Calculated properties

BiSbSeTe2 in R3m, #160, +0.75% biaxial strain in the (0001) plane
functional: PET-OMAD-S+D3(BJ) (machine-learned potential)
average volume per atom: 29.1 Å^3/atom

CdZnTe2 in P3m1, -2.4% biaxial strain in the (0001) plane, other dimensions held
functional: PBE
remark: without LO-TO splitting
highest optical phonon frequency at Γ: 174 cm⁻¹

AlRuCo in F-43m, #216
functional: SevenNet-l3i5 (machine-learned potential)
formation energy: 0.04 eV per atom

AlNbHfC in P3m1, #156
functional: r²SCAN
crystal density: 8.349 g/cc
⟨dNN⟩: 2.389 Å
a: 3.171 Å
unit cell dimension c: 28.35 Å

Al in I4/mmm, #139
functional: PET-OMAD-S (machine-learned potential)
ΔE vs. FCC: 75.31 meV/atom

NbIn2SbO8 in Cm, #8
functional: MACE-MPA-0 (machine-learned potential)
remark: without LO-TO splitting
highest optical phonon frequency at Γ: 875 cm⁻¹

Sr3ZrHfTiO9 in Amm2, at 12 GPa
functional: LDA
average volume per atom: 12.2 Å^3/atom

Ga3N2P in P3m1, #156, -2% biaxial strain in the (0001) plane
functional: r²SCAN
near-Fermi-level density of states (DOS, window half-width ≈ 0.4 eV): 0.056 states/eV per atom

W2TeO9 in Cmmm, #65, -3.6% uniaxial strain along [100]
functional: PBE
maximum distance from Te to its first-shell neighbors: 1.918 Å
mean strain normal to the load axis: 0.515 %

Ni3Pd2CoFe2 in C2/m, #12, +0.8% biaxial strain in the (010) plane
functional: PBEsol
a: 8.931 Å
lattice parameter b: 5.114 Å
unit cell dimension c: 5.112 Å
crystal density: 9.696 g/cc
⟨dNN⟩: 2.556 Å
minimum first-shell distance around Pd: 2.556 Å

B4 MgO, on the lattice of ZnO
functional: PET-OMAD-S (machine-learned potential)
C44: 44.94 GPa
νH: 0.323
longitudinal wave velocity of the polycrystalline aggregate: 8.153 km s⁻¹
S-wave velocity of the polycrystalline material: 4.172 km s⁻¹
elastic Debye temperature θD: 611.0 K
measured: MgO (periclase, Fm-3m): longitudinal speed of sound 9.7 km/s (298 K, VRH aggregate from single-crystal moduli); unstrained MgO (Fm-3m): transverse speed of sound 5.76 km/s (293 K), Debye temperature 950 K (from elastic constants, approximate value); unstrained MgO (cubic, Fm-3m): Poisson's ratio 0.18

Ti3WSi4 in Pmm2, #25, -0.5% biaxial strain in the (010) plane
functional: PBEsol
maximum distance from Si to its first-shell neighbors: 2.957 Å
out-of-plane strain ε⊥ for the (010) orientation: 0.346 %

Mn4CrB3O10 in Cm
functional: PBE+U
a: 7.707 Å
lattice parameter b: 15.49 Å
unit cell dimension c: 3.224 Å
lattice angle β of the conventional cell: 99.40 degrees

In3As2Sb in I-4m2, #119
functional: r²SCAN
K0: 52 GPa

ZrSnGe2Si2N8 in Pm, #6, -1.5% biaxial strain in the (010) plane
functional: PBE
a: 8.144 Å
lattice parameter b: 3.168 Å
unit cell dimension c: 8.181 Å
crystal density: 4.738 g/cc
⟨dNN⟩: 1.820 Å
minimum first-shell distance around Sn: 1.992 Å

BaSnO2Te in P4/mmm
functional: r2SCAN+D3(BJ)
average volume per atom: 21.8 Å^3/atom